aqueous oxidation of the Si-B bond of SiH2(OH)-BH3⁻ (a cluster model of boron-doped silicon) by ClO⁻, oxidation in a single elementary step, 1 molar etchant, 3 more waters included explicitly
functional: ωB97M-V/SMD//B3LYP-D4
remark: this method missed its lab check; continuum solvation is poor at so high a charge
ΔE_elec of the reactant complex vs. separated reactants: -37.0 kJ/mol
electronic energy of the transition state relative to the separated reactants (Si-O forms, B-O forms, Si-B breaks and O-Cl breaks): 23.3 kJ/mol
electronic energy of the product complex relative to the isolated reactants: -526.5 kJ/mol

bare W(211) slab, recoil ejection of W from the surface, primary knock-on atom: outermost W with 8 W–W bonds to the surface, 10.59 eV along the outward normal, 0.98 nm² simulation cell, 0 K, one trajectory
functional: r²SCAN molecular dynamics
net upward shift of the tungsten atom 195.63 fs into the trajectory: 3.55 Å
net upward shift of the tungsten atom 249.63 fs into the trajectory: 4.02 Å

a-Ga2O3, O atom (bonded to 3 Ga at 1.86 to 1.88 Å), quenched, defect-free, sample ID 6
functional: HSE06 on r²SCAN geometries
remark: such values missed their lab check; a learned potential made the glass
nuclear quadrupole coupling constant C_Q of ¹⁷O: 6.92 MHz

amorphous SiO2 with 4.1 OH/nm², band of the antisymmetric C-H stretch of CH3 bonded to Si (4 modes per cell) at the reacting site after the step O-H* + SiMe3(OEt) → O-SiMe2(OEt)* + CH4, lateral cell size 1.5 nm²
functional: rev-vdW-DF2
remark: such values missed their lab check in r2SCAN+rVV10; one small patch, and a learned potential made the glass; the product may have lower forms
intensity-weighted harmonic frequency ΣI_iω_i/ΣI_i: 3024 cm-1

diamond (carbon), substitutional Bi atom, charge state q = 0, spin S = 1/2, defect density 1×10²⁰ cm⁻³
functional: r²SCAN + T-matrix and Boltzmann transport
remark: this method missed its lab check; leaves out scattering by the defect's spin or reorientation
lattice thermal conductivity at 300 K with a boundary scattering length of 20 nm: 59.7 W m⁻¹ K⁻¹
lattice thermal conductivity at 300 K with a boundary scattering length of 100 nm: 152 W m⁻¹ K⁻¹
lattice thermal conductivity at 300 K with a boundary scattering length of 1000 nm: 259 W m⁻¹ K⁻¹

amorphous InGaZnO4 of low density (4.75 g/cm³), nearest metal to an H on metal at an O vacancy holding one H (charge +1)
functional: LAK ΔSCF on r²SCAN geometries
remark: not checked against measurements; a learned potential made the glass; without the cell's charged background, about 0.2 eV higher per unit of positive charge; some sites include a lasting rearrangement of the glass
average Ga 2p binding energy shift for 13 sites occupied by Ga, with respect to the Ga average in the defect-free film: 0.34 eV
lower end of the range of Ga 2p binding-energy shifts ΔE_b at 13 Ga sites (zero at the Ga mean of the film without defects): -0.09 eV
Ga 2p core-level shift (CLS) from the mean Ga 2p BE of the defect-free film, maximum across the 13 sites that are Ga: 0.94 eV

corundum (alumina), Cu interstitial complexed with a Zn-for-Al substitution, charge +1, spin 1/2, about C1 symmetry, nucleus: Al with 6 O at 1.83 to 1.97 Å and 1 Cu at 2.28 Å, 2.28 Å from the atom with the most spin
functional: DD-PBE0 on HSE06 geometries
remark: the isotropic part lacks core polarization
²⁷Al isotropic hyperfine coupling constant: -4.95 MHz
axial part b of the aluminum-27 hyperfine interaction (A∥ = A_iso + 2b): 0.98 MHz

HfO2 in Pca21, F on O's site next to La on Hf's site, in its lowest form at each charge
functional: DD-r²SCAN
remark: not checked against measurements
trace of the relaxation volume tensor for q = -2, E_F at the VBM: 16.4 Å3
relaxation volume for q = -2, E_F at the CBM: 12.8 Å3
gradient of formation energy against tensile biaxial strain, (001) plane, charge -2, p-type limit (E_F at VBM): -216 meV/%
dE_f/dε (uniaxial stress ∥ [100], tensile ε > 0, q = -2, E_F = E_VBM): -53 meV/%

individual O atom on an uncovered RuAl(110) substrate
functional: rev-vdW-DF2
shortest adatom–Al bond length at the saddle point of the hop with the lowest activation energy: 1.78 Å
h_TS of the easiest hop (zero at the clean surface's outermost atom): 1.24 Å
atoms-in-molecules (AIM) charge at the saddle point of the minimum-barrier hop: -1.22 e
adatom spin moment magnitude (Hirshfeld) at the lowest-barrier hopping saddle point: 0.00 μ_B

Cu3Al in Pmmn, free-standing 0.76 nm diameter [100] nanowire, with the a axis shorter than b, 16 atoms per repeat, as Al4Cu12, 300 K, current along the wire
functional: RPBE on rescaled r²SCAN geometries
remark: not checked against measurements
ballistic-limit conductance (chemical potential shift Δμ = -0.2 eV): 8.29 G₀
ballistic-limit conductance (chemical potential shift Δμ = -0.1 eV): 6.55 G₀
ballistic-limit conductance (chemical potential shift Δμ = +0.1 eV): 6.31 G₀
ballistic-limit conductance (chemical potential shift Δμ = +0.2 eV): 6.05 G₀

wurtzite gallium nitride in P63mc, Ga vacancy complexed with a Mg-for-Ga substitution, spin magnetic moments of 2 and 3 μB in charge states 0 and -1, respectively, metastable in charge state 0
functional: HISS
remark: may be a broken-symmetry spin state; the spin is unsure; the carrier's state changes on the way, so the curve is extrapolated; the carrier changes its orbital on the way; from an extrapolated curve; such barriers missed their lab check, and real ones can be far lower
classical electron capture barrier at charge 0 from the configuration coordinate diagram: 1.22 eV

2H-aluminum nitride, Zr-for-Al substitution complexed with a Si-for-Al substitution, charge +1, C1 symmetry, atom: the defect's Si, with 4 N as neighbours
functional: HSE06 at r²SCAN's lattice
Einstein wavenumber ν̃_E in the stiffest direction with the remaining atoms held fixed: 587 cm-1

coherent, periodic (111) multilayer of perovskite-phase SrZrO3 and BaZrO3, repeat unit of 2 + 2 cation layers, cell fully relaxed in P-1, pseudocubic a, b, c from shortest to longest, fixed-cell monodomain response at 0 K
functional: r²SCAN+rVV10 with PBEsol's Born charges and ε∞
remark: not checked against measurements
lowest eigenvalue of ε(0): 33.5
principal static dielectric constant ε_2 (ε_1 ≤ ε_2 ≤ ε_3): 37.2
largest eigenvalue of the static dielectric tensor: 60.2

zinc-blende indium phosphide in F-43m, P vacancy complexed with a N-for-P substitution, charge -1, C1 symmetry, local vibrational mode: the 2nd highest of 3
functional: r2SCAN meta-GGA
harmonic wavenumber ν̃: 442 cm-1
harmonic wavenumber for a supercell of 64 lattice sites with single-k-point sampling: 452 cm-1
harmonic wavenumber after ¹⁴N → ¹⁵N isotopic substitution at the defect N atom: 428 cm-1

reaction Co(iPr-amd)2* → Co(CH3CH(CH3)NC(CH2)NCH(CH3)CH3)(iPr-amd)* + H* on Si-terminated CoSi2(111) precovered with 6.1 Co per nm², 1.49 nm² cell, iPr-amd: N,N'-diisopropylacetamidinate
functional: rev-vdW-DF2
remark: this method missed its lab check on clean surfaces' barriers; the program warned about an electronic state
energy barrier for the surface reaction from the adsorbed initial state: 0.85 eV
E_TS relative to the gas-phase reactant: -3.03 eV

TiN(111) capped by a complete NH layer at the positions of the next N layer, band of the bend of NH bonded to three Ti (mixed with the symmetric Ti-N stretch of NH bonded to three Ti; Ti-N stretch of NH bonded to three Ti; the 2nd highest in wavenumber of 3 such; 10 modes per cell), lateral cell size 0.9 nm²
functional: DFT (PBEsol)
remark: not checked against measurements; an idealized termination; less sure, as it couples to atoms that were held
IR band intensity per simulation cell (electric field along the surface normal): 0.0 km/mol

β-silicon nitride, N vacancy complexed with an O-for-N substitution, first N site 3-coordinate by Si, mean 1.73 Å, second N site 3-coordinate by Si, mean 1.74 Å, spin-only moments 0 μB (charge 0) and 1 μB (charge -1), charge 0 in a higher-lying local minimum
functional: HISS
remark: such values missed their lab check
photon energy of vertical emission on electron capture at charge 0, if radiative: 1.49 eV
optical ionization energy (vertical) for electron detrapping from charge -1: 3.87 eV
vertical emission energy for radiative hole capture at charge state -1: 2.75 eV
vertical optical transition energy for hole ionization at q = 0: 5.14 eV

F/Si(100)-(2×1) with F-Si-Si-F dimers, etch step (*Si)2(*SiF)Si• + SF4(g) → (*Si)2(*SiF)SiF + SF3(g) (the dangling bond taking F from SF4), periodic slab with a lateral area of 1.18 nm²
functional: RPBE//r²SCAN+rVV10
remark: r2SCAN+rVV10 missed its lab check on barriers; a structure isn't fully relaxed; semilocal DFT tends to lower or remove radicals' barriers
ΔE_overall (maximum of later-state minus earlier-state energy, incl. desorption): 0.37 eV

amorphous In-Zn oxide (In:Zn = 5:1), O atom (neighbours In at 2.12 Å (which has 5 O), In at 2.18 Å (5 O), In at 2.18 Å (6 O), In at 2.24 Å (6 O)), defect-free, quenched sample 5, 1 eV broadening, energy scale calibrated to ZnO's measured peak
functional: r²SCAN with half a core hole
remark: not checked against measurements; a learned potential made the glass
cross section at the 1st of 3 maxima in the O K-edge NEXAFS spectrum: 1.20 Mb
O K-edge absorption cross section at the 2nd of 3 peaks: 0.67 Mb
O K-edge absorption cross section at the 3rd of 3 peaks: 0.92 Mb

wurtzite zinc oxide in P63mc, Na-for-Zn substitution complexed with a Cu-for-Zn substitution, charge -1, spin 1/2, about Cs symmetry, nucleus: O with 3 Zn at 1.95 to 1.97 Å and 1 Cu at 2.00 Å, 2.0 Å from the atom with the most spin, mean of 2 alike
functional: DD-PBE0 on HSE06 geometries
¹⁷O A_iso: -18.4 MHz
axial component of the ¹⁷O hyperfine tensor, (A∥ − A_iso)/2: -7.97 MHz
oxygen-17 quadrupole coupling constant (QCC): -0.51 MHz
Voronoi atomic spin population ρ: 0.041 electrons

thermal ALD of Mo on Mo(111) from MoCp(CO)2(NO), then O2, doses: 10 Pa for 2 s then 100 Pa for 10 s, with 5 s purges
functional: a mean-field microkinetic model on r²SCAN+rVV10//rev-vdW-DF2 (worse than guessing on published processes)
remark: this model missed its lab check; the growth of metal is probably false, as such processes give oxides; the precursor already loosens a ligand as it lands; the model has no sink for the precursor's carbon, so any that stays limits growth; saturation is unsure, as dense layers rebuild the surface; self-limited growth
net per-cycle Mo growth at 400 °C: 5.7 atoms/nm²

amorphous indium gallium oxide with an atomic In:Ga ratio of 1:2, O atom (bonded to 3 Ga; to 1 In and 2 Ga without the defect; 3.43 Å from the defect) at an O vacancy (charge +2; the missing O was bonded to 3 Ga; nearest metals Ga at 2.0 Å, Ga at 2.1 Å, Ga at 2.2 Å, In at 3.2 Å and Ga at 3.7 Å)
functional: r2SCAN meta-GGA
remark: such values missed their lab check; a learned potential made the glass; includes a lasting rearrangement of the glass
nuclear quadrupole coupling constant C_Q of ¹⁷O: 4.64 MHz
EFG tensor asymmetry: 0.60

amorphous indium gallium oxide with an atomic In:Ga ratio of 1:5, In atom (bonded to 5 O; 3.87 Å from the defect) at an O vacancy holding two H (charge +2; as one H on metal and a hydroxyl; the missing O was bonded to 3 Ga; nearest metals Ga at 1.9 Å, Ga at 2.2 Å, Ga at 2.3 Å, In at 3.5 Å and Ga at 3.7 Å)
functional: LAK on r²SCAN geometries
remark: such values missed their lab check, which had only other elements; a learned potential made the glass
¹¹⁵In quadrupole coupling C_Q (eQV_zz/h): -290 MHz

Nb (niobium) in Im-3m, free-standing (110) slab, 0.7 nm thick,, thickness: 3 atomic layers, adsorbate: N (ordered, top side only), coverage: 6.4 atoms/nm²
functional: r2SCAN meta-GGA
relaxed interlayer spacing d_1,2 (layers numbered from the top): 2.408 Å
relaxed interlayer spacing d_2,3 (layers numbered from the top): 2.234 Å

an O vacancy with added N near the interface of SiO2 on the polar faces of GaN, 0.7 Å into the amorphous SiO2 from interface 1, the Ga face, (0001), of GaN against SiO2
functional: HSE06 hybrid DFT
remark: one site in one model; shallow levels aren't counted
stable defect charge at E_F − E_V = 0, with E_V that of GaN: 1 e
equilibrium charge state with E_F at the conduction band edge of GaN: -1 e

gaseous SnF2Br2, name: dibromodifluorotin
functional: binary-encounter-Bethe (BEB) theory on G0W0 levels//ωB97X-D3(BJ)
remark: not checked against measurements
total EI cross section (12 eV): 0.0180 Å²
total EI cross section (15 eV): 1.40 Å²
total EI cross section (20 eV): 4.39 Å²
total EI cross section (30 eV): 8.55 Å²
total EI cross section (50 eV): 12.0 Å²
total EI cross section (70 eV): 12.8 Å²

amorphous gallium zinc oxide with an atomic Ga:Zn ratio of 1:1, O atom (bonded to 1 Ga and 2 Zn; 2.89 Å from the defect) at an O vacancy (charge 0; the missing O was bonded to 2 Ga and 1 Zn; nearest metals Ga at 1.5 Å, Ga at 1.6 Å, Zn at 2.3 Å, Zn at 3.3 Å and Ga at 3.6 Å)
functional: HSE06 on r²SCAN geometries
remark: such values missed their lab check; a learned potential made the glass
nuclear quadrupole coupling constant C_Q of ¹⁷O: 6.08 MHz

surface reaction SiH3I_ads → SiH3_ads + I_ads on C54-type TiSi2(131) terminated by both Si and Ti atoms (axis convention a < b < c)
functional: harmonic transition-state theory on rev-vdW-DF2
remark: this method missed its lab check on barriers; it probably has a faster way to split; no saddle, as the path falls straight to the products
log10(k_f/s⁻¹) at 200 °C: 13.0
log10(k_f/s⁻¹) at 300 °C: 13.1
log10(k_f/s⁻¹) at 400 °C: 13.1
log10 of the reverse rate constant in s⁻¹ at 300 °C, per site at unit coverages: 3.6
reactive sticking coefficient at 300 °C (log10): 0.0

In and La co-doped wurtzite AlN (16.7% and 16.7% of cation sites, respectively), zero external stress, random alloy modelled by one Al32In8La8N48 SQS, no domain walls
functional: DFT (PBEsol)
remark: the same calculation in r2SCAN+rVV10 missed its lab check
piezoelectric coefficient d33: 7.7 pm/V
piezoelectric coefficient d31: -3.8 pm/V
piezoelectric coefficient d15: -8.3 pm/V
film piezoelectric modulus d33,f under substrate clamping, along c: 4.88 pm/V

a-In–Ga–Zn–O with cation ratio In:Ga:Zn = 1:3:2, Ga atom (neighbours O at 1.82, 1.84 and 1.86 Å; H at 1.60 Å; nearest metal Zn at 2.99 Å; 1.6 Å from the defect) at an O vacancy with one H 2.2 Å away (charge -1; as H on metal; the missing O was bonded to 3 Ga; the metals nearest to the vacant site are Ga at 1.6 Å, Ga at 1.6 Å, Ga at 2.5 Å, Ga at 3.2 Å and Ga at 3.3 Å)
functional: r²SCAN ΔSCF
remark: not checked against measurements; a learned potential made the glass; metals trap two of the electrons, and in HSE06 such forms are almost never as stable as charge +1; without the cell's charged background, about 0.2 eV higher per unit of positive charge
Ga 2p XPS binding energy shift vs. the mean over Ga atoms in the defect-free film: -0.30 eV

interstitial O at the Σ27 35.4° asymmetric GB (1 -4 1)/(-11 -4 5) in fcc Ir, site no. 1 of 123 in order of increasing energy from a machine-learning potential, 1.06 solutes per nm²
functional: r2SCAN meta-GGA
closest O-Ir approach: 2.02 Å
Bader charge q_B of the O impurity: -0.93 e
O solute Voronoi volume: 13.6 Å3

quartz-type germanium dioxide, H interstitial complexed with a F-for-O substitution, charge +1, spin 1/2, about C1 symmetry, nucleus: O with 2 Ge at 1.76 Å, 1.76 Å from the atom with the most spin
functional: r²SCAN on HSE06 geometries
remark: this charge is never the stable one
oxygen-17 quadrupole coupling constant (QCC): -6.35 MHz
Voronoi atomic spin population ρ: 0.110 electrons